First-principles data

Task: estimate the r2SCAN+U result for triclinic C2CaCrO6 (P-1, no. 2).
Answer: mean Ca Bader volume 12.0 Å^3, mean Cr Bader volume 10.6 Å^3, mean C Bader volume 3.1 Å^3 and mean O Bader volume 13.9 Å^3

Q: What does DFT (r2SCAN) give for tetragonal CrMgNi6 (P4/mmm, no. 123)?
A: The mean Mg Bader volume is 4.8 Å^3, the mean Cr Bader volume is 9.6 Å^3 and the mean Ni Bader volume is 12.6 Å^3.

Q: What does DFT (r2SCAN) give for monoclinic Ag7Mg2Sn2 (C2/m, no. 12)?
A: The mean Mg Bader volume is 7.0 Å^3, the mean Ag Bader volume is 21.7 Å^3 and the mean Sn Bader volume is 24.5 Å^3.

Task: estimate the r2SCAN+rVV10 result for orthorhombic As2CaNSr3 (Immm, no. 71).
Answer: mean Sr Bader volume 20.1 Å^3, mean Ca Bader volume 13.7 Å^3, mean As Bader volume 46.2 Å^3 and mean N Bader volume 17.9 Å^3

Q: What does DFT (r2SCAN) give for tetragonal P3Pd4Sr2 (I-4m2, no. 119)?
A: The mean Sr Bader volume is 17.1 Å^3, the mean Pd Bader volume is 20.4 Å^3 and the mean P Bader volume is 18.4 Å^3.

Q: What does DFT (r2SCAN) give for K4(H2P2O7)2·H2O (C2/c)?
A: The mean K Bader volume is 20.4 Å^3, the mean H Bader volume is 1.5 Å^3, the mean P Bader volume is 3.0 Å^3 and the mean O Bader volume is 18.3 Å^3.

Q: What does DFT (r2SCAN) give for ZrTi2PdO (I4/mcm)?
A: The mean Zr Bader volume is 14.3 Å^3, the mean Ti Bader volume is 11.9 Å^3, the mean Pd Bader volume is 25.4 Å^3 and the mean O Bader volume is 10.1 Å^3.

Q: What does DFT (r2SCAN) give for tetragonal Cr2NiRh (P4/mmm, no. 123)?
A: The mean Cr Bader volume is 10.5 Å^3, the mean Ni Bader volume is 12.6 Å^3 and the mean Rh Bader volume is 16.8 Å^3.